[PBE+D3(BJ)] monoclinic ordered W0.5Mo0.5Te2 (Pm), ultrathin sheet, 1 layer: cleaving energy = 0.57 J/m^2